* In3Sr [P6_3/mmc]: DFT (r2SCAN) enthalpy of formation -0.43 eV/atom
* tetragonal barium peroxide: PBE0 enthalpy of formation -1.94 eV/atom; vs measured: formation enthalpy = -634 kJ/mol (298 K)
* Zn17Yb2 [R-3m]: DFT (r2SCAN) enthalpy of formation -0.24 eV/atom
* hcp gadolinium [P6_3/mmc]: DFT (r2SCAN) enthalpy of formation 0.00 eV/atom